Within HSE06-D3(BJ)//r2SCAN+rVV10 with a CCSD(T) cluster correction, the reaction O-H* + O-PO(OMe)2* → (O)2PO(OMe)* + MeOH (later ligand exchange; following O-H* + PO(OMe)3 → O-PO(OMe)2* + MeOH; the grafted P is bonded to one O of the surface) on a-SiO₂ slab with a surface OH concentration of 4.1 per nm² (A_cell = 1.45 nm²) (remark: r2SCAN+rVV10 missed its lab check on barriers; one patch of a glass that a learned potential made) is found to have a barrier height ΔE‡ of 2.60 eV and a backward activation energy from the adsorbed product complex of 2.13 eV.